Calculated properties

Q: What does RPBE on r2SCAN geometries give for interstitially incorporated Ti in amorphous W2N (relaxed from the largest voids, site-averaged) (remark: not checked against measurements; a learned potential made the glass; the glass settled further at some sites)?
A: The solution energy (against bulk Ti) is -1.47 eV.

Q: What does PBEsol ΔSCF on r2SCAN+rVV10 geometries give for a C atom (in C4H10NSi; bonded to 3 H and C; one of 2 alike) of reacted SiH3(NEt2) (split into C4H10NSi (on Ir) and 3 × H (on Ir)) on Ir(111) (clean surface) (adsorbed at an areal density of 0.98/nm²) (remark: its lab check passed, but had no case like this; other products may be lower; the hole is probably overscreened in this small cell; a charge-transfer final state, so the main line may lie higher)?
A: The core-level C 1s binding energy (from the Fermi level, calibrated to one measured line) is 284.59 eV.

Task: estimate the HSE result for an As vacancy near the interface of Al2O3 on cation-terminated In0.5Ga0.5As(001) (1.9 Å into the In0.5Ga0.5As from interface 2, the lower cation-terminated (001) face of In0.5Ga0.5As against Al2O3, at a site bonded to 2 Ga + 2 In) (remark: one site in one model; one charge is only metastable; the defect moves or rebonds away from this site; includes a wider rearrangement of the stack; this method missed its lab check; includes rebonding).
Answer: vertical level above valence band of In0.5Ga0.5As (charge -2 to -3) 1.37 eV, relaxation energy after the vertical transition (charge -2 to -3) 0.54 eV, vertical level above valence band of In0.5Ga0.5As (charge -3 to -2) 0.45 eV, relaxation energy after the vertical transition (charge -3 to -2) 0.39 eV and mass-weighted displacement ΔQ between the charge states (-2/-3) 38.5 amu^½ Å

Q: What does r2SCAN + Boltzmann transport give for Li2PtGa (F-43m) (remark: this method missed its lab check)?
A: The electron mean free path at 295 K, as ρλ over the phonon-limited resistivity is 10.1 nm and the current-weighted electron mean free path at 295 K is 10.9 nm.

Task: estimate the r2SCAN-D4//ωB97X-D3(BJ) result for the gas-phase dissociation AlEtCl → AlCl + C2H5 (remark: not checked against measurements).
Answer: bond dissociation energy at 0 K 1.34 eV

Task: estimate the PBEsol + transition-state theory with r2SCAN vibrations result for Zr4Al3 (P6/mmm) (stoichiometric crystal) (remark: the same calculation in r2SCAN missed its lab check on diffusion in compounds; leaves out a mechanism that could be faster; a lower path may exist).
Answer: Arrhenius activation energy at 300 °C of the net-transport (not tracer) diffusivity of Zr (along c) 2.51 eV, log10 of the net-transport (not tracer) diffusivity of Zr in cm²/s at 100 °C (along c) -35.6, log10 of the net-transport (not tracer) diffusivity of Zr in cm²/s at 300 °C (along c) -23.7 and log10 of the net-transport (not tracer) diffusivity of Zr in cm²/s at 400 °C (along c) -20.5

Q: What does ωB97M-V/SMD//B3LYP-D4 with no outer waters give for the aqueous conversion of [Cu(C7H6N2)(H2O)2]⁺ (distorted T-shaped, singlet, ligand bound by 1 ring N, protonated at ring N) to [Cu(C7H6N2)(H2O)]⁺ (linear, singlet, ligand bound by 1 ring N, protonated at ring N) (balanced by liquid water; ligand, in any protonation state: benzimidazole) (remark: not checked against measurements)?
A: The standard Gibbs energy change at 25 °C is -2.5 kJ/mol.

Q: What does ωB97M-V/SMD//B3LYP-D4 give for the aqueous cleavage of the Si-Si bond of SiH2-SiH2 in the ring SiH2(SiH2)3 (a cluster model of amorphous silicon) by F⁻ (1 M etchant, 3 more waters treated explicitly, associative channel) (remark: this method missed its lab check)?
A: The electronic energy of the reactant complex relative to the separated reactants is -38.6 kJ/mol, the electronic energy of the first transition state relative to the separated reactants (Si-F forms) is -15.7 kJ/mol, the electronic energy of the first intermediate relative to the separated reactants (adduct) is -26.7 kJ/mol, the electronic energy of the second transition state relative to the separated reactants (Si-Si breaks) is -22.0 kJ/mol, the electronic energy of the second intermediate relative to the separated reactants (with the bond broken and a new group on the center) is -38.3 kJ/mol and the electronic energy of the third intermediate relative to the separated reactants (with the bond broken and a new group on the center) is -35.4 kJ/mol.

Task: estimate the r²SCAN result for H_i in amorphous InGaZnO4 with a low mass density of 5.24 g/cm³ (charge: 0, H–Zn bond: 1.76 Å, nearest O to H: 2.39 Å) (remark: a learned potential made the glass).
Answer: Bader charge of H -0.10 e

Task: estimate the RPBE ΔSCF on r2SCAN+rVV10 geometries result for an O atom (bonded to H and C; donating an H bond to O) of intact adsorbed CF3COOH on O(2×2)/Ru(0001) surface with hcp-site O at 1/4 ML coverage (adsorbed at an areal density of 0.99/nm²) (remark: its lab check passed, but had no case like this).
Answer: core-level O 1s binding energy (from the Fermi level, calibrated to one measured line) 533.17 eV

Task: estimate the r2SCAN+rVV10 result for a free-standing (111) film of 5 cation layers cut from cubic P-43m HfO2 (at +3% biaxial strain, bare, held to its symmetry) (remark: not checked against measurements; keeps its phase only while its symmetry is held).
Answer: mean bond length in cation layer 1 (counted from the polarization's positive face) 2.172 Å, mean bond length in cation layer 2 (counted from the polarization's positive face) 2.164 Å, mean bond length in cation layer 3 (counted from the polarization's positive face) 2.170 Å, mean bond length in cation layer 4 (counted from the polarization's positive face) 2.167 Å and mean bond length in cation layer 5 (counted from the polarization's positive face) 2.169 Å

Task: estimate the r²SCAN result for a neutral Nb vacancy in Nb (Im-3m) (remark: not checked against measurements).
Answer: formation energy 2.85 eV
When Nb (bcc, Im-3m) is measured, the vacancy formation energy is 2.65 eV.

Task: estimate the ωB97X-D3(BJ) result for gaseous HfCl3Br (name: bromotrichlorohafnium).
Answer: Hirshfeld charge on the Hf atom 0.62 e, Hirshfeld charge on each Cl atom -0.16 e and Hirshfeld charge on the Br atom -0.14 e

Q: What does r2SCAN-D4//ωB97X-D3(BJ) give for the gas-phase dissociative electron attachment e⁻ + WF5(NEt2) → WF5 + NEt2⁻ (remark: not checked against measurements)?
A: The thermochemical threshold energy at 0 K is 2.67 eV.

Task: estimate the transition-state theory on r2SCAN+rVV10 result for the reaction [C6H6N]* + Mo(C6H6)2 → [C6H6N]Mo(C6H6)* + C6H6 at a full inhibitor layer of aniline (bound by aniline → C6H6N* + ½ H2; 4.5 per nm²), less one molecule per cell, on bare TiN(100) (1.78 nm² cell, gas at 10 Pa) (remark: not checked against measurements; an unconfirmed saddle; other bonds change too; with estimated vibrations).
Answer: log10 of the prefactor of the reaction from the adsorbed state in s⁻¹ (250 °C) 12.7 and log10 of the rate constant of the reaction from the adsorbed state in s⁻¹ (250 °C) -6.3

Q: What does RPBE//rev-vdW-DF2 give for the reaction CH3OH* → CH2OH* + H* on Si-terminated tetragonal WSi2(112)?
A: The activation barrier from the adsorbed reactant is 1.57 eV and the energy of the transition state relative to the gas-phase reactant is 1.36 eV.

Q: What does rev-vdW-DF2 give for subsurface H migration toward the (110) surface of Mo (8 H adatoms per cell (14.3 nm⁻²), the most weakly bound one resurfacing from its preferred site at most 2.15 Å deep to its preferred surface site while the rest remain adsorbed) (remark: not checked against measurements; the saddle leads to a state with another adatom moved)?
A: The overall barrier (without zero-point energy) is 0.10 eV.

Task: estimate the ωB97M-V//ωB97X-D3(BJ) result for gaseous FeF2(CO) (name: carbonyldifluoroiron) (remark: spin-contaminated).
Answer: change in the anion's energy on relaxing from the neutral's geometry -0.79 eV

Task: estimate the HSE06 ΔSCF result for the mean line of the regular Zn atoms inside the amorphous InGaZnO4 in a stack of amorphous Al2O3 on amorphous InGaZnO4 (remark: one small model of the interface).
Answer: core-level Zn 2p3/2 binding energy (from the valence band maximum of amorphous InGaZnO4, calibrated to one measured line) 1019.09 eV

Q: What does BEEF-vdW on rescaled rev-vdW-DF2 geometries give for substitutional Ni on one Si site 4.6 Å below the Si-terminated NiSi2(111) surface (remark: the same calculation in rev-vdW-DF2 missed its lab check on pure metals)?
A: The substitution energy (Ni taken from ferromagnetic solid Ni, Si returned to solid Si) is -0.45 eV.

Task: estimate the optB88-vdW//rev-vdW-DF2 result for *CH3N(CH3)CH2C(CH2)O + *O → *CH3N(CH3)CHC(CH2)O + *OH on Cu(111) (remark: not checked against measurements).
Answer: reaction energy (each species adsorbed separately) -0.13 eV

Task: estimate the RPBE//rev-vdW-DF2 result for dissociation of adsorbed SiH2F2 into adsorbed SiH2F and an adsorbed F atom on Si-terminated MnP-type RhSi(011) (axes b < a < c) (remark: not checked against measurements).
Answer: reaction energy (each species adsorbed separately) -0.90 eV

Task: estimate the GGA-PBEsol result for hydrogen on a lattice site in diamond (C) (uncharged, unpaired electrons: 1, H shifted off its ideal site) (remark: its small supercell probably lowers the symmetry; from a small supercell, whose images affect the defect strongly).
Answer: on-site force constant of H (softest direction) 5.1 eV/Å², on-site force constant of H (intermediate direction) 6.2 eV/Å² and on-site force constant of H (stiffest direction) 33.2 eV/Å²

Q: What does r2SCAN + Landauer transport give for the (30-32) twinning boundary in the WC-type phase of TaN (remark: this method missed its lab check on pure metals' clean boundaries; a lower structure may exist; sensitive to the cell, as the crystal has few channels)?
A: The specific resistance is 120 fΩ m², the mean electron reflection probability is 79.6 % and the Landauer conductance per area is 0.006624 ×10¹⁵ S/m².